Calculated properties

* Hf8C2N3 (C2/m, No. 12), neutral missing C atom (V_C), 26 atoms per supercell, pure elements as reference: optPBE-vdW (remark: doubtful: it includes the strain energy of another functional's geometry) formation energy 1.82 eV
* strontium platinum indium germanide Sr2Pt3InGe4 (P-4m2, No. 115), neutral missing Sr atom (V_Sr), 30 atoms per supercell, pure elements as reference: r²SCAN+SOC (remark: doubtful: it includes the strain energy of another functional's geometry) formation energy 3.82 eV
* iron copper cadmium oxide Fe4Cu3CdO12 (Im-3, No. 204), neutral missing O atom (V_O), 40 atoms per supercell, pure elements as reference: r²SCAN+rVV10 (remark: doubtful: it includes the strain energy of another functional's geometry) formation energy 2.09 eV
* ordered Sn0.0625Ge0.0625Si0.875 (I-4m2, No. 119), neutral missing Si atom (V_Si) (next to 1 Ge and 3 Si), 32 atoms per supercell, pure elements as reference: PBEsol formation energy 3.18 eV
* Ge4Si3 (I-4m2, No. 119), neutral Ge-on-Si antisite (Ge_Si) (site 2 of 3), Si-rich environment, 70 atoms per supercell: LDA (remark: doubtful: it includes the strain energy of another functional's geometry) formation energy -0.07 eV
* CoNiCu intermetallic (P4mm, No. 99), neutral Cu-on-Co antisite (Cu_Co) (next to 4 Co, 4 Cu and 4 Ni), 54 atoms per supercell, pure elements as reference: r²SCAN formation energy 0.17 eV
* ordered YPt2Ge1.5Si0.5 (P-4m2, No. 115), neutral Si-on-Pt antisite (Si_Pt) (site 2 of 3), 30 atoms per supercell, pure elements as reference: MACE-MPA-0 (machine-learned potential) formation energy 1.24 eV
* HfSn3O8 (Cm), neutral O vacancy (site 8 of 8), 36-atom cell, from the pure elements: r²SCAN+rVV10 formation energy 5.27 eV